Simulation summary

1. Na3Cd4 (Immm), (112) surface: r²SCAN+rVV10 work function 2.49 eV
2. Al3CuSb2Se2 (No. 115): r²SCAN density 4.47 g/cm³, energy above competing phases 92 meV/atom, cohesive energy 3.55 eV/atom
3. MgP2 (No. 33), gap: HSE06, wavelength: 589, thickness: 500: r²SCAN with independent particles and HSE06's gap, at long wavelengths long-wave refractive index by independent particles 2.61, long-wave birefringence by independent particles 0.186
4. Na3O16Ti8 (No. 6): r²SCAN (remark: the magnetic order is undecided) net magnetic moment 0.11 μB per atom
5. B2BaO6Pt (No. 148): a photodiode's simulation (drift-diffusion, with HSE06's gap and AMSET on r²SCAN's bands) photodiode bandwidth 0.18 GHz, bandwidth-efficiency product 0.18 GHz, saturation current density 10.0 A/cm², quantum efficiency at 248 nm 100 %
6. NTlZr3 (No. 221), (111) slab: r²SCAN work function 4.35 eV
7. YRh3 (P63/mmc), (10-11) surface: r²SCAN surface energy 2.02 J/m²
8. Cd2MgSe4Zn (No. 82): HSE computed band gap 2.19 eV